DFT results

rutile GeO2 [P42/mnm], W on Ge's site, charge +1, 1 unpaired electron, no free-carrier scattering, 1e20 defects/cm³, averaged over directions by HSE06 (partly with r2SCAN force constants) + T-matrix and Boltzmann transport (remark: the same calculation in r2SCAN missed its lab check on dopants that give free carriers; the defect's scattering is probably a little low; leaves out scattering by the defect's spin or reorientation) → κ_lat(200 K) 62.3 W m-1 K-1, κ_lat(400 K) 29.7 W m-1 K-1, κ_lat(600 K) 19.8 W m-1 K-1
cubic boron arsenide, cobalt interstitial, defect conc. 1E20/cm3, q = +1, 2 unpaired e⁻, excl. free-carrier scattering by PBEsol (partly with r2SCAN force constants) + T-matrix and Boltzmann transport (remark: the same calculation in r2SCAN missed its lab check on dopants that give free carriers; leaves out scattering by the defect's spin or reorientation; from a small supercell, whose images affect the defect strongly) → κ_lat(200 K) 218 W m-1 K-1, κ_lat(400 K) 124 W m-1 K-1, κ_lat(600 K) 95.2 W m-1 K-1
AlSb [F-43m], interstitial O, neutral, 1e20 defects/cm³ by r2SCAN + T-matrix and Boltzmann transport (remark: this method missed its lab check; rough, as an atom is too loosely held to be harmonic) → κ_lat(200 K) 33.8 W m-1 K-1, κ_lat(400 K) 21.1 W m-1 K-1, κ_lat(600 K) 15.2 W m-1 K-1
wurtzite AlN [P63mc], interstitial Fe, charge +3, 1 unpaired electron, no free-carrier scattering, 1e20 defects/cm³, averaged over directions by PBEsol (partly with r2SCAN force constants) + T-matrix and Boltzmann transport (remark: the same calculation in r2SCAN missed its lab check on dopants that give free carriers; the defect's scattering is probably a little low; leaves out scattering by the defect's spin or reorientation) → κ_lat(200 K) 200 W m-1 K-1, κ_lat(400 K) 107 W m-1 K-1, κ_lat(600 K) 76.2 W m-1 K-1
Si (silicon), palladium interstitial, charge q = 0, n_def = 1×10²⁰ cm⁻³ by HSE06 (partly with r2SCAN force constants) + T-matrix and Boltzmann transport (remark: the same calculation in r2SCAN missed its lab check; rough, as an atom is too loosely held to be harmonic) → κ_lat(200 K) 82.0 W m-1 K-1, κ_lat(400 K) 54.2 W m-1 K-1, κ_lat(600 K) 40.6 W m-1 K-1
zinc-blende InP [F-43m], interstitial Au, charge +1, no free-carrier scattering, 1e20 defects/cm³ by r2SCAN + T-matrix and Boltzmann transport (remark: this method missed its lab check on dopants that give free carriers; the defect's scattering is probably a little low) → κ_lat(200 K) 20.2 W m-1 K-1, κ_lat(400 K) 12.8 W m-1 K-1, κ_lat(600 K) 9.56 W m-1 K-1